Task: estimate the r²SCAN+rVV10 result for the band of the bend of OH bonded to Si and Zn (one mode per cell) at the reacting site after the step Zn-O-H* + Hf(NMe2)4 → Zn-O-Hf(NMe2)3* + HNMe2 (earlier: ZnMe2 binds at O-H and loses Me as CH4, then H2O replaces the grafted group's Me with OH, releasing CH4) on α-cristobalite SiO2(101) with 4.9 single silanols per nm² (1.6 nm² cell) (remark: not checked against measurements; the product may have lower forms).
Answer: infrared intensity (per cell, field normal to the surface) 29 km/mol